First-principles data

With ωB97X-D3(BJ), we obtain for the reactant complex of the gas-phase ligand exchange Ti(N(CH3)2)4 + BCl3 → Ti(N(CH3)2)3Cl + BCl2N(CH3)2 (singlet) a boron–nitrogen distance for the bond that the reaction forms of 1.53 Å and a B–N Mayer BO (bond made in the reaction) of 0.94.